Calculated properties

At the r²SCAN+rVV10 level, tetragonal (P42/nmc) Hf0.5Zr0.5O2 with La on 18.8% of the cation sites and compensating vacancies on 4.69% of the O sites (stress-free, one quasi-random Hf13Zr13La6O61 cell) (remark: this method missed its lab check; the tetragonal cell is distorted, and is tetragonal only on average; nearer to cubic than to tetragonal) shows a mean static dielectric constant at fixed strain of 29.7, an ε_min^S (static, smallest principal value) of 24.2, a middle eigenvalue of the static dielectric tensor at fixed strain of 32.2 and a maximum principal value of the clamped static dielectric tensor (constant strain) of 32.8.

At the DFT-LDA level, polar orthorhombic (Pca21) HfO2 with Mg on 3.12% of the cation sites and compensating vacancies on 1.56% of the O sites ((001) film, in-plane biaxial strain -2%, a single quasi-random Hf31MgO63 configuration) (remark: not checked against measurements) shows a mean static dielectric constant at fixed strain of 19.8, a film k value (static, out-of-plane, fixed strain) of 20.9, a ⟨ε∞⟩ of 5.10, an εaa(0) at fixed strain, a being the long axis of 17.6, a κ along b (static, fixed strain) of 20.9 and a static dielectric constant along the polar c axis at fixed strain of 20.9.

According to hybrid DFT (HSE06), polar orthorhombic Hf0.5Zr0.5O2 (space group Pca2_1) with 6.25% of the cations replaced by In and 6.25% by Ta (no applied stress, one SQS realization with cell contents Hf14Zr14In2Ta2O64) has a mean static dielectric constant at fixed strain of 23.1, an εaa(0) at fixed strain, a being the long axis of 19.9, a κ along b (static, fixed strain) of 25.2 and a static dielectric constant along the polar c axis at fixed strain of 24.1.

According to hybrid DFT (HSE06), tetragonal (P42/nmc) ZrO2 with Ba on 6.25% of the cation sites and Mo on 6.25% of the cation sites (stress-free, one quasi-random Zr28Ba2Mo2O64 cell) (remark: the same calculation in r2SCAN+rVV10 missed its lab check; the tetragonal cell is distorted, and is tetragonal only on average) has a mean static dielectric constant at fixed strain of 38.8, an ε_min^S (static, smallest principal value) of 24.5, a middle eigenvalue of the static dielectric tensor at fixed strain of 42.0 and a maximum principal value of the clamped static dielectric tensor (constant strain) of 50.0.